DFT results

| Formula | Space group | Functional | Result |
|---|---|---|---|
| BeLiH3 | P-1 | r²SCAN | hole eff. mass (14° from [111]) 0.82 mₑ; hole eff. mass (19° from [1−11]) 2.7 mₑ; hole eff. mass (22° from [10−1]) 9.9 mₑ |
| RuRh3 | Pm-3m | r²SCAN | unscreened Drude plasma frequency ħω_p 9.02 eV; lowest plasmon energy 9.37 eV; plasmonic FOM (−Re ε/Im ε) at 633 nm 0.95; solar absorptance of an opaque sample 17 %; VLT (10 nm film) 8 %; average interband dielectric loss factor ε″ over the 800–2500 nm band 75 |